Calculated properties

transition-state theory with Eckart tunneling on r2SCAN-D4//ωB97X-D3(BJ) run on the gas-phase oxidative addition Ir(acac)(cod) + CH3CH2I → Ir(C2H5)(acac)(cod)I, acac: acetylacetonate, cod: 1,5-cyclooctadiene (remark: the same calculation in ωB97M-V missed its lab check on rates; may be far slower at low pressure; backside and radical paths weren't searched) finished: common logarithm of the high-pressure limiting rate coefficient in cm³ molecule⁻¹ s⁻¹ at 100 °C = -31.0, common logarithm of the high-pressure limiting rate coefficient in cm³ molecule⁻¹ s⁻¹ at 200 °C = -27.8, common logarithm of the high-pressure limiting rate coefficient in cm³ molecule⁻¹ s⁻¹ at 300 °C = -25.6, common logarithm of the high-pressure limiting rate coefficient in cm³ molecule⁻¹ s⁻¹ at 400 °C = -24.1
optB88-vdW//rev-vdW-DF2 run on the reaction SiH* → H* + Si* on Si/Ti-terminated Ti5Si3(0001) (remark: the same calculation in rev-vdW-DF2 missed its lab check; the program warned about an electronic state; the barrier may be too low, as DFT didn't follow the whole path) finished: intrinsic activation energy of the surface step, from the adsorbed reactant = 0.27 eV
HSE06 run on zinc-blende ZnSe (F-43m), Al on Zn's site next to a vacancy of Zn, in its lowest form at each charge (remark: not checked against measurements) finished: defect level E(0/-1) − Ev, hydrostatic strain with ΔV/V₀ = -1.5% = 0.384 eV, defect level E(0/-1) − Ev, hydrostatic strain with ΔV/V₀ = +1.5% = 0.433 eV, thermodynamic transition level 0/-1 above the valence band edge for -2% biaxial strain on (001), in the most stable defect orientation = 0.364 eV, thermodynamic transition level 0/-1 above the valence band edge for +2% biaxial strain on (001), in the most stable defect orientation = 0.364 eV, CTL (0/-1) from the valence band edge at -1% strain, [110] uniaxial loading, most favourable orientation = 0.378 eV, CTL (0/-1) from the valence band edge at +1% strain, [110] uniaxial loading, most favourable orientation = 0.394 eV
transition-state theory on r2SCAN+rVV10 run on OH/H-terminated Ge(100)-(2×1), one of each per dimer, with all OH groups on the same side of the dimer row, reaction O-H* + InMe3 → O-InMe2* + CH4 (first ligand exchange), surface cell area 1.28 nm² (remark: this method missed its lab check on barriers) finished: log10 of the gas-surface reaction rate in s⁻¹ per free site at a reactant gas pressure of 1 Torr and 200 °C = 2.9, log10 of the gas-surface reaction rate in s⁻¹ per free site at a reactant gas pressure of 1 Torr and 300 °C = 2.4, log10 of the gas-surface reaction rate in s⁻¹ per free site at a reactant gas pressure of 1 Torr and 400 °C = 2.0, log10 of the surface reaction rate constant in s⁻¹, starting from the adsorbed state, at 100 °C = 3.8, log10 of the surface reaction rate constant in s⁻¹, starting from the adsorbed state, at 200 °C = 5.8, log10 of the surface reaction rate constant in s⁻¹, starting from the adsorbed state, at 300 °C = 7.0